Compound  Space group  Functional  Remark  Formation energy [eV/atom]
PbCdSe2  P4mm  rev-vdW-DF2  -  -0.31
AlAg  Cmmm, orthorhombic  LAK  doubtful: it includes the strain energy of another functional's geometry  0.14
Ti2V2Si3Sn  Pm, monoclinic  r2SCAN  doubtful: it includes the strain energy of another functional's geometry  -0.36
PbZnSeTe  R3m  LDA  -  -0.30